interstitial H near the interface of amorphous La2O3 on amorphous SiO2, 3.0 Å into the amorphous La2O3 from interface 2, bonded to 1 La + 1 O at charge +1, bonded to 3 La at charge -1 by TASK (remark: one site in one model; one charge is only metastable; the H stays a proton, with its electrons on the stack's own atoms; not converged with the cell's size; its depth differs with its charge; the same calculation in HSE06 missed its lab check) -> ε(+1/0) − E_VBM, a-La2O3 4.90 eV
In-Ga-Zn oxide (amorphous, 5:1:3 metal atomic ratio), O atom (bonded to 1 In and 3 Zn at 2.01 to 2.10 Å), defect-free, quenched sample 6 by LAK on r2SCAN geometries (remark: such values missed their lab check; a learned potential made the glass) -> ¹⁷O quadrupole coupling C_Q (eQV_zz/h) 3.57 MHz
amorphous In-Ga oxide (In:Ga = 1:2), In atom (bonded to 5 O; 3.50 Å from the defect) at an O vacancy holding two H (charge +2; as one H on metal and a hydroxyl; the missing O was bonded to 2 In and 1 Ga; nearest metals Ga at 1.9 Å, In at 2.3 Å, In at 2.4 Å, In at 3.4 Å and Ga at 3.5 Å) by r2SCAN (remark: such values missed their lab check, which had only other elements; a learned potential made the glass; includes a lasting rearrangement of the glass) -> ¹¹⁵In quadrupolar coupling constant C_Q 68 MHz, electric field gradient asymmetry parameter 0.83
amorphous InGaZnO4, reaction Zn-O + HCl → Zn-Cl + H-O of one molecule with one Zn-O bond, at one 1.98 Å bond picked as typical, with the attacked Zn bonded to 4 O, and the leaving O to 3 Zn and 1 In at angles of 86°, 109° and 114° to the bond by r2SCAN+rVV10 (remark: a learned potential made the glass) -> theoretical zone-centre energy gap of the cell prior to the molecule's arrival 1.32 eV
Si(110):H (1 H per top Si), etch step (*Si)(*SiH)2Si(CH3) + HF(g) → (*Si)(*SiH)SiF(CH3) + *SiH2 (HF breaking the Si-Si chain bond), 1.25 nm² cell by HSE06-D3(BJ)//r2SCAN+rVV10 (remark: r2SCAN+rVV10 missed its lab check on barriers) -> ΔE‡ relative to the adsorbed reactants 2.24 eV, E(TS) − E(separated reactants) 2.07 eV, backward barrier 1.70 eV
CH2NH* → CH2* + NH* on the Si-terminated HfSi(210) surface (b < c < a) by harmonic transition-state theory on optB88-vdW//rev-vdW-DF2 (remark: the same calculation in rev-vdW-DF2 missed its lab check on barriers) -> log10 of the rate constant of the forward reaction in s⁻¹ at 200 °C 1.5, log10 of the rate constant of the forward reaction in s⁻¹ at 300 °C 3.7, log10 of the rate constant of the forward reaction in s⁻¹ at 400 °C 5.2, log10 of the reverse rate coefficient in s⁻¹ per surface site at 300 °C, for unit coverages of the reacting species -7.0, log10 of the reaction probability per incident gas molecule at 300 °C 0.0
trimolybdenum silicide (Pm-3n, cubic), bound P–vacancy pair, with the vacancy on the Si site,, P next to 12 Mo, including the vacancy's formation, P taken from PH3 with release of H2, removed Si referred to the pure element by r2SCAN (remark: not checked against measurements) -> heat of solution without zero-point correction 0.60 eV, heat of solution with zero-point correction 0.41 eV
bare β-Mo2N(001), ordered monolayer of the amine C18H39N (R-NH2 → RNH2*, R = octadecyl) by r2SCAN+rVV10 on rev-vdW-DF2 geometries (remark: not checked against measurements; r2SCAN+rVV10's magnetism here may be an artefact; the uncoated surface has a lower, rebuilt form; a small difference, which magnifies errors) -> reaction energy per additional molecule as coverage goes from 3.69 to 5.54 nm⁻² (negative if favourable) -2.1 eV